We ran mBJ on Ga₂AlYN₄ in I4̄ (ε = +1.6% along [001], all other strain components zero) and found that its mh* (harmonic average over directions) is 2.023 m₀. We ran LDA+U on ZnCoO₂ in P3m1 (+1.5% equibiaxial strain in (0001)) (remark: not the ground state) and found that its largest local spin magnetic moment μ_spin is 2.731 μB. We ran PET-OMAD-S (machine-learned potential) on Sn₂GePb₂ in Imm2 and found that its bulk modulus K is 37 GPa. We ran DFT-PBEsol on CuO in P4/nmm and found that its density of electronic states g(E) within roughly 0.2 eV on either side of the Fermi level is 0.507 states/eV per atom and its average vF is 4.724 10⁵ m/s.